Compound & Space group & System & Method & Remark & Result & measured \\
\hline
trigonal Sc2NiGa3 & P3m1, No. 156 & - & r²SCAN & - & lowest q = 0 optical phonon frequency ν_opt (minus sign if imaginary) 122.5 cm⁻¹ & - \\
orthorhombic Ca2MgS3 & Immm, No. 71 & - & r²SCAN & - & ε(0) 20.8 & - \\
tetragonal MgCu2ZrTe4 & I-42m, No. 121 & - & r²SCAN+rVV10 & - & heat of formation -0.52 eV/atom & - \\
Al5PSb4 & Imm2 & - & r²SCAN & - & calculated min. direct gap 1.062 eV & - \\
orthorhombic In5NP3As & Imm2, No. 44 & - & GFN1-xTB (tight binding) & - & V/N 24.7 Å^3/atom & - \\
B1 CdS & - & (001) in-plane biaxial strain of +2% & SCAN0 & - & calculated min. direct gap 3.508 eV & unstrained CdS (wurtzite, P63mc): band gap = 2.42 eV (at Γ) \\
orthorhombic MoRh2Cu & Pmmm, No. 47 & - & HISS & - & V/N 13.4 Å^3/atom & - \\
monoclinic Ni2B & C2/m, No. 12 & - & r²SCAN+rVV10 & - & heat of formation -0.28 eV/atom & Ni2B (tetragonal, I4/mcm): formation enthalpy = -63.8 kJ/mol (298 K) \\
monoclinic Ca2SiO4 & C2/c, No. 15 & - & GGA-PBEsol & - & lowest q = 0 optical phonon frequency ν_opt (minus sign if imaginary) 94.33 cm⁻¹; orientationally averaged electronic relative permittivity εr,∞ 3.121; isotropically averaged refractive index n(λ → ∞) 1.767 & Ca2SiO4 (larnite): refractive index = 1.715 (at 589 nm, single tabulated value) \\
hexagonal YZr3 & P-6m2, No. 187 & - & r²SCAN & - & V/N 25.4 Å^3/atom & - \\
cubic TaIrTiAl & F-43m, No. 216 & - & GGA-PBEsol & not the ground state & lowest q = 0 optical phonon frequency ν_opt (minus sign if imaginary) 125.2 cm⁻¹ & - \\
Mg2Sc2Au2AgZn & P-4m2 & - & PET-MAD-S 1.6 (machine-learned potential) & - & V/N 18.5 Å^3/atom & - \\
tetragonal scheelite LuNbO4 & - & - & GGA-PBEsol & doubtful: the cell is unstable against strain in DFT & c11 280.5 GPa; c12 132.1 GPa; c13 72.42 GPa; c33 227.0 GPa; c44 33.43 GPa & - \\
AlInN2 & P-4m2 & - & SOGGA11 & - & calculated min. direct gap 1.294 eV & Al0.5In0.5N (alloy, wurtzite, P63mc): optical gap = 2.56 eV (film, sputtered on sapphire, degenerate n-type 10^20-10^21 cm-3, Burstein-Moss shifted) \\
BaAgAu2Ga & I-4m2 & - & r²SCAN & - & (ρλ)_c 25.25 10⁻¹⁶ Ω m² & - \\
Mg4O3F2 & C2/m & - & GGA-PBEsol & - & bulk modulus B0 114 GPa & - \\